Simulation summary

* Lu3IrO6 (#148): MACE-MPA-0 (machine-learned potential) c44 54.28 GPa, Poisson's ratio (Voigt–Reuss–Hill average) 0.340, longitudinal sound speed in the polycrystalline material 4.732 km/s, vt (polycrystal) 2.330 km/s, Debye temperature ΘD from the average sound velocity 329.4 K
* CoAgCu5 (R3m): EAM (force field) c44 24.91 GPa, Poisson's ratio (Voigt–Reuss–Hill average) 0.386, longitudinal sound speed in the polycrystalline material 4.233 km/s, vt (polycrystal) 1.823 km/s, Debye temperature ΘD from the average sound velocity 262.6 K
* Ni5Ag4 (#139): EAM (force field) c44 53.90 GPa, Poisson's ratio (Voigt–Reuss–Hill average) 0.379, longitudinal sound speed in the polycrystalline material 4.133 km/s, vt (polycrystal) 1.827 km/s, Debye temperature ΘD from the average sound velocity 253.5 K
* HfMo2Si2C5 (#156): PET-OMAD-S (machine-learned potential) c44 72.08 GPa, Poisson's ratio (Voigt–Reuss–Hill average) 0.320, longitudinal sound speed in the polycrystalline material 6.790 km/s, vt (polycrystal) 3.491 km/s, Debye temperature ΘD from the average sound velocity 503.3 K
* Ti6In2O (P-3m1), started as P-3m1: MACE-MPA-0 (machine-learned potential) c44 61.09 GPa, Poisson's ratio (Voigt–Reuss–Hill average) 0.299, longitudinal sound speed in the polycrystalline material 5.779 km/s, vt (polycrystal) 3.092 km/s, Debye temperature ΘD from the average sound velocity 405.0 K
* BeCdSnGeP4 (I-4): MACE-MPA-0 (machine-learned potential) c44 34.71 GPa, Poisson's ratio (Voigt–Reuss–Hill average) 0.303, longitudinal sound speed in the polycrystalline material 4.945 km/s, vt (polycrystal) 2.630 km/s, Debye temperature ΘD from the average sound velocity 313.5 K
* AuCu3Sn4 (#164): PET-MAD-S 1.6 (machine-learned potential) c44 35.90 GPa, Poisson's ratio (Voigt–Reuss–Hill average) 0.346, longitudinal sound speed in the polycrystalline material 3.656 km/s, vt (polycrystal) 1.774 km/s, Debye temperature ΘD from the average sound velocity 219.7 K
* Sc2TeN (P4/mmm): PET-OMAD-S (machine-learned potential) c44 39.80 GPa, Poisson's ratio (Voigt–Reuss–Hill average) 0.255, longitudinal sound speed in the polycrystalline material 6.059 km/s, vt (polycrystal) 3.477 km/s, Debye temperature ΘD from the average sound velocity 435.1 K
* W2CrMn (#225), using the V2CrMn cell parameters: r²SCAN c44 184.4 GPa, largest atomic spin magnetic moment 0.000 μ_B, Poisson's ratio (Voigt–Reuss–Hill average) 0.329, longitudinal sound speed in the polycrystalline material 6.696 km/s, vt (polycrystal) 3.381 km/s, Debye temperature ΘD from the average sound velocity 494.6 K
* Hf2Ti2IrCu (#123): PET-MAD-S 1.6 (machine-learned potential) c44 96.94 GPa, Poisson's ratio (Voigt–Reuss–Hill average) 0.304, longitudinal sound speed in the polycrystalline material 4.413 km/s, vt (polycrystal) 2.342 km/s, Debye temperature ΘD from the average sound velocity 303.3 K
* Ag9Pd (#83): SevenNet-0 (machine-learned potential) c44 24.37 GPa, Poisson's ratio (Voigt–Reuss–Hill average) 0.413, longitudinal sound speed in the polycrystalline material 3.425 km/s, vt (polycrystal) 1.319 km/s, Debye temperature ΘD from the average sound velocity 170.6 K
* ZrHfSi (I4/mmm), on the lattice of ZrTiSi: PET-OMat-S (machine-learned potential) c44 72.38 GPa, Poisson's ratio (Voigt–Reuss–Hill average) 0.325